Computed values

crystal	space group	system	theory	remark	result	lab value
FeNi3P2	C2/c	neutral P-on-Ni antisite (12-fold site), 24-atom cell	PBEsol	-	mean outward shift of the defect site's first shell of neighbours 0.040 Å; largest shift of a host atom 0.831 Å	-
tetragonal Ba2Ga3Sn5	P-4m2, No. 115	-	HISS	-	density of states within about 0.4 eV of the Fermi level 0.335 states/eV per atom	-
cation-ordered rock-salt Li3NbO4	-	point defect Al(Nb), site fraction 1/4	HSE06	-	substitution energy 5.34 eV	-
triclinic HfZr3S6Se2	P1, No. 1	neutral point defect V(S) (site 3 of 6), 24 atoms per supercell	r2SCAN+D3(BJ)	doubtful: the moment doesn't fit the electron count, so bands are partly filled on this k-mesh	net spin moment of the cell 1.727 μB; largest spin moment on one atom 0.274 μB	-
SrCuMnTe3	P21/m	(010) surface, 8.3 Å film	r2SCAN+rVV10	-	density of states within about 0.2 eV of the Fermi level 0.317 states/eV per atom; spin polarisation near the Fermi level 96.00 %; largest spin moment on one atom 4.241 μB	-
monoclinic Pd2SiGeSe6	Cm, No. 8	-	r2SCANh	-	computed band gap 1.65 eV	-
orthorhombic TaPt	Pmma, No. 51	(1 0 0)-oriented surface, d_slab = 11.5 Å	EAM (force field)	-	surface energy 1.78 J/m2	-
rhombohedral W4Mo3	R3m, No. 160	(11-20)-oriented surface, d_slab = 4.4 Å	PBEsol	-	work function 4.57 eV	-
monoclinic Sr2Ag2Ge	C2/c, No. 15	(1 0 0)-oriented surface, d_slab = 9.8 Å	LDA	doubtful: it includes the strain energy of another functional's geometry	surface energy 0.81 J/m2	-
cubic ZrTiMoCu	F-43m, No. 216	point defect Hf(Ti), site fraction 1/8	HSE06	doubtful: it includes the strain energy of another functional's geometry	substitution energy 0.00 eV	-
polar orthorhombic HfO2	Pca21, No. 29	point defect Y(Hf), 25% Y doping	HSE06	-	computed widest gap near the Fermi level 4.877 eV; computed gap between filled and empty levels 0.000 eV; net spin moment of the cell 1 μB; largest spin moment on one atom 0.329 μB	undoped HfO2 (amorphous): band gap 5.7 eV (electron energy loss spectroscopy)
tetragonal Pt12AgZn3	P4/mmm, No. 123	neutral point defect V(Pt) (site 5 of 5), supercell size: 32 atoms, reference: pure elements	MACE-MPA-0 (machine-learned potential)	-	formation energy 1.16 eV	-
rhombohedral LaYP2	R-3m, No. 166	-	r2SCAN+SOC	-	density of states within about 0.2 eV of the Fermi level 0.057 states/eV per atom	-
monoclinic Ga3Al2PAs4	Cm, No. 8	(0 1 0)-oriented surface, d_slab = 8.0 Å	PBEsol	-	surface energy 0.77 J/m2	-
cubic perovskite BaNbO3	-	point defect La(Nb), site fraction 1/7	PBEsol	-	density of states within about 0.4 eV of the Fermi level 0.226 states/eV per atom	-
monoclinic Al2V2O7	C2/c, No. 15	(0 0 1)-oriented surface, d_slab = 14.5 Å	LDA+U	-	electron affinity 5.10 eV	-